DFT results

Q: What does r2SCAN+rVV10 give for HfS3 (P21/m) (+3% biaxial strain in the (001) plane)?
A: The conduction-band effective mass is 0.65 m_e.

Task: estimate the DFT-PBE result for In2Ga3Al3N8 (Cm) (+1% uniaxial strain along [001]) (remark: doubtful: the differences between the cells may be largely numerical noise or rounding).
Answer: conduction-band effective mass 0.17 m_e